ordered HgMo0.5W0.5O4 in C2, #5; optB86b-vdW+U (remark: doubtful: it includes the strain energy of another functional's geometry); HgWO4–HgMoO4 mixing energy (C2/c endmembers as reference) -0.590 meV/atom